Computed values

formula & space group & system & functional & site spin magnetisation (Voronoi-cell integration) [electrons] & s-orbital spin population in the atom's PAW sphere [electrons] & PAW-sphere p spin population of the atom [electrons] \\
\hline
diamond cubic Si & Fd-3m & interstitial C, charge -1, spin 1/2, about Cs symmetry, nucleus: Si with 4 Si at 2.33 to 2.36 Å, 5.49 Å from the atom with the most spin, mean of 2 alike & DFT-HSE06 & 0.009 & 0.002 & 0.003 \\